{"compound": "rhombohedral YAlO3", "space_group": "R-3c", "system": "+2.25% equibiaxial strain in (0001), other strain components zero", "method": "DFT (PBEsol)", "remark": "without LO-TO splitting", "top zone-centre optical mode [1/cm]": 709}